1. YRuO4 [#14]: derived from displacements and Berry phases for the dielectric response (r2SCAN) mean frequency of the polar vibrations 197 cm⁻¹
2. Gd2WO6 [#19]: derived from displacements and Berry phases for the dielectric response (r2SCAN) mean frequency of the polar vibrations 189 cm⁻¹